[r²SCAN+D4] CaOF (space group C2/m), Cl substituting for O, 1 in 8: net spin moment of the cell = 1 μB, largest spin moment on one atom = 0.752 μB
[rVV10] Te2O3F2 (space group P-1), sheet, 2 layers: cleavage energy = 0.66 J/m²
[PET-MAD-S 1.6 (machine-learned potential)] magnesium lanthanum tin germanide (Mg2LaSnGe) (space group I4mm), (100) face, 6.6 Å film: surface energy = 1.16 J/m²
[PET-OMAD-S (machine-learned potential)] HfTi2Ga2 (space group P4/mbm): formation energy = -0.47 eV per atom